First-principles data

Crystal & Space group & Case & Method & Remark & Result \\
\hline
reaction Al(N(CH3)2)3* → Al(N(CH3)2)2* + N(CH3)2* on Al-terminated RuAl(100) precovered with 1.9 chd per nm² & - & 1.61 nm² cell, chd: 1,3-cyclohexadiene & rev-vdW-DF2 & this method missed its lab check on clean surfaces' barriers; the layer rearranges into a higher form than its reference, and a lower one may exist & energy barrier for the surface reaction from the adsorbed initial state 0.68 eV; transition-state energy relative to the gas-phase reactant -0.63 eV; change in transition-state energy from the clean surface, with both energies relative to the gas 1.54 eV \\
α-cristobalite SiO2(101) with 4.9 single silanols per nm² & - & band of the skeletal bend at CH bonded to two C and Ir (mixed with the skeletal bend at Ir bonded to four C and two O; the higher in wavenumber of 2 such; one mode per cell) at the reacting site after the step O-H* + Ir(EtCp)(cod) → O-Ir(cod)* + EtCpH (cod = 1,5-cyclooctadiene), 1.6 nm² cell & r2SCAN+rVV10 & not checked against measurements; the product may have lower forms & infrared intensity I⊥ (per cell, field perpendicular to the surface plane) 0.3 km/mol \\
Ti2CN & I41/amd & interstitial Cr, an ordered alloy & RPBE on r2SCAN geometries & not checked against measurements & heat of solution of Cr from bulk chromium 6.76 eV \\
the aqueous reaction CH3C(O)OOH + H16GeOSi9 (SMILES O[Si]12[SiH2][SiH]3[SiH2][SiH]([SiH2][SiH]([SiH2]3)[GeH2]1)[SiH2]2) → CH3COOH + H16GeO2Si9 (SMILES O[Si]12[O][GeH2][SiH]3[SiH2][SiH]([SiH2][SiH]([SiH2]3)[SiH2]1)[SiH2]2) & - & undissociated molecules at 1 mol/L in pure water, no explicit solvent & r2SCAN-D4/SMD//B3LYP-D4 & checked against only a few measurements & ΔrG(25 °C) -410.3 kJ mol⁻¹ \\
reaction AlH(hfac)* → AlH* + hfac* on Al/Cu-terminated θ-CuAl2(101) & - & hfac: hexafluoroacetylacetonate & optB88-vdW//rev-vdW-DF2 & this method puts whole depositions too far uphill; the surface itself rearranges & energy change of the surface reaction, each species adsorbed on its own 1.04 eV \\
P diffusion along the coincidence interface of Ru(0001) with O-terminated α-quartz SiO2(0001) & - & 13:4 supercell match, relative rotation 13.9°, with the strain (-0.9% and -0.9%) applied to SiO₂ & r²SCAN & this method missed its lab check; an idealized interface & total activation energy for diffusion along [2-1-10] 2.67 eV; total activation energy for diffusion along [01-10] 2.67 eV; activation energy in the easiest direction minus the bulk value -0.95 eV; Qgb,min − Q_bulk + E_seg -3.17 eV \\
amorphous Al₂O₃ on an amorphous InGaZnO₄ substrate & - & Al atom (bonded to 4 O at 1.74 to 1.79 Å; 2.2 Å from the defect's centre; 0.1 Å into the amorphous InGaZnO4 from the interface) at an O vacancy (charge 0; 0.2 Å into the amorphous InGaZnO4 from the interface) in a stack & r2SCAN ΔSCF on HSE06 geometries & atoms' shifts narrowly missed their lab check; one small model of the interface; the frozen core made Al's shifts 12% off in test molecules; the band offset between the layers probably has the wrong sign & ΔEB(Al 2p) referenced to the average line position inside the a-Al₂O₃ layer without the defect -0.46 eV \\
the gas-phase dissociative ionization e⁻ + MnCp(CO)(OH2) → MnCp(OH2)⁺ + CO + 2 e⁻ & - & - & r2SCAN-D4//ωB97X-D3(BJ) & not checked against measurements; a ground state's spin is unsure & Eth (thermochemical, 0 K) 6.42 eV \\
amorphous indium zinc oxide with an atomic In:Zn ratio of 5:1 & - & Zn atom (bonded to 4 O; 3.05 Å from the defect) at an O vacancy (charge +2; the missing O was bonded to 3 In; nearest metals In at 2.1 Å, In at 2.1 Å, In at 2.7 Å, Zn at 3.0 Å and In at 3.8 Å) & r²SCAN & such values missed their lab check; a learned potential made the glass & ⁶⁷Zn quadrupole coupling C_Q (eQV_zz/h) -22.8 MHz; EFG asymmetry parameter η 0.34 \\
migration of magnesium in the plane of the coincidence interface between Rh(111) and the N-terminated (111) face of TiN & - & 16:13 supercell match, relative rotation 13.9°, with the strain (-0.4% and -0.4%) applied to TiN & RPBE & the same calculation in r2SCAN missed its lab check; an idealized interface & energy of substitutional Mg relative to the lowest-energy Mg configuration there 0.00 eV; relative energy of the substitutional Mg–vacancy pair on Rh sites, referenced to the most stable Mg state there 0.31 eV \\
aqueous cleavage of the Si-N bond of Si(OSi(OH)3)(OH)2-NHSiH3 (a cluster model of nitride with silica on it) by HO2⁻ (keeping its O-O bond) & - & plus 3 explicit H2O, etchant conc. 1 M, proceeding associatively on a path other than the lowest found & r2SCAN-D4/SMD//B3LYP-D4 & this method missed its lab check; ωB97M-V's Si-N barriers are far below those from measured etch rates & maximum Gibbs energy rise from the reactants or any minimum to a later transition state at 25 °C 46.4 kJ mol⁻¹ \\
ZrO₂:Sn (Pca2₁, Sn on 6.25% of cation sites) & - & ε_biax = 0%, (001) film, one Zr₃₀Sn₂O₆₄ SQS, monodomain, axes: 1 long, 3 along P (P = 0 in fluorite) & r2SCAN+rVV10 & not checked against measurements & stiffness coefficient C11 332 GPa; stiffness coefficient C22 379 GPa; stiffness coefficient C33 366 GPa; stiffness coefficient C23 118 GPa; stiffness coefficient C13 87 GPa; stiffness coefficient C12 127 GPa \\
cubic carbon & Fd-3m, cubic & Ni on a lattice site, +1 charge state, S = 1/2, near-C2v symmetry & PBEsol on HSE06 geometries & - & total carbon spin population 0.70 electrons; total nickel spin population 0.30 electrons \\
HCHO* → CH₂* + O* on Ru(0001) precovered with 5.9 C₂H₅/nm² & - & cell cross-section 1.02 nm^2 & optB88-vdW//rev-vdW-DF2 & the same calculation in rev-vdW-DF2 missed its lab check on clean surfaces' barriers; the layer rearranges into a higher form than its reference, and a lower one may exist & transition-state energy relative to the separately adsorbed products 1.81 eV \\
rhombohedral perovskite LAO & - & Al-site Fe, N↑ − N↓ equivalent to 5 μB at q = 0 and 4 μB at q = -1 & r2SCAN + one-dimensional multiphonon theory with HSE06 coupling & from an extrapolated curve; other routes probably dominate; depends on where the coupling is taken; such values missed their lab check badly, and real capture can be far faster & electron-capture cross section of the 0 charge state at 300 K, direct multiphonon process 1e-17 cm² \\
Si(111) with one Cl on each top Si atom & - & etch step (*Si)3SiCl + H(g) → (*Si)2SiHCl + *Si• (H• breaking the Si-Si back bond), 1.15 nm^2 surface supercell & HSE06-D3(BJ)//r2SCAN+rVV10 & not checked against measurements & adsorption energy of the reactant in the initial state, negative when bound -0.01 eV; ΔE from the separated reactants to the product -0.51 eV \\